Calculated properties

r²SCAN+rVV10 run on Ba3InBi in C2/m finished: ωp = 1.63 eV, root-mean-square Fermi velocity = 2.23 ×10⁵ m/s, figure of merit ρ0λ = 43.9 ×10⁻¹⁶ Ω m², minimum unscreened plasma frequency = 1.49 eV, ħω_p (max) = 1.74 eV, ρλ product along the best axis = 41.4 ×10⁻¹⁶ Ω m²
DFT-r2SCAN run on AgSe2 in Pa-3 finished: ωp = 3.97 eV, root-mean-square Fermi velocity = 5.28 ×10⁵ m/s, figure of merit ρ0λ = 16.8 ×10⁻¹⁶ Ω m²
DFT-r2SCAN run on Zr2CoGe2 in C2/m finished: ωp = 1.53 eV, root-mean-square Fermi velocity = 2.15 ×10⁵ m/s, figure of merit ρ0λ = 48.7 ×10⁻¹⁶ Ω m², minimum unscreened plasma frequency = 1.39 eV, ħω_p (max) = 1.73 eV, ρλ product along the best axis = 41.3 ×10⁻¹⁶ Ω m²
DFT-r2SCAN run on KIn4 in I4/mmm finished: ωp = 4.56 eV, root-mean-square Fermi velocity = 9.78 ×10⁵ m/s, figure of merit ρ0λ = 24.2 ×10⁻¹⁶ Ω m², minimum unscreened plasma frequency = 2.77 eV, ħω_p (max) = 5.24 eV, ρλ product along the best axis = 18.7 ×10⁻¹⁶ Ω m²
DFT-r2SCAN run on Sc3TiCo2 in Cmcm finished: ωp = 2.83 eV, root-mean-square Fermi velocity = 2.91 ×10⁵ m/s, figure of merit ρ0λ = 19.2 ×10⁻¹⁶ Ω m², minimum unscreened plasma frequency = 2.49 eV, ħω_p (max) = 3.04 eV, ρλ product along the best axis = 16.9 ×10⁻¹⁶ Ω m²
DFT-r2SCAN run on WCrB2 in I4_1md finished: ωp = 2.43 eV, root-mean-square Fermi velocity = 2.16 ×10⁵ m/s, figure of merit ρ0λ = 19.4 ×10⁻¹⁶ Ω m², minimum unscreened plasma frequency = 2.38 eV, ħω_p (max) = 2.53 eV, ρλ product along the best axis = 19.0 ×10⁻¹⁶ Ω m²
DFT-r2SCAN run on YGe in Cmcm finished: ωp = 3.48 eV, root-mean-square Fermi velocity = 4.87 ×10⁵ m/s, figure of merit ρ0λ = 20.9 ×10⁻¹⁶ Ω m², minimum unscreened plasma frequency = 2.65 eV, ħω_p (max) = 4.29 eV, ρλ product along the best axis = 14.9 ×10⁻¹⁶ Ω m²
DFT-r2SCAN run on Ca3Ir3Zn in Cmcm finished: ωp = 2.95 eV, root-mean-square Fermi velocity = 3.96 ×10⁵ m/s, figure of merit ρ0λ = 24.1 ×10⁻¹⁶ Ω m², minimum unscreened plasma frequency = 2.87 eV, ħω_p (max) = 3.09 eV, ρλ product along the best axis = 19.3 ×10⁻¹⁶ Ω m²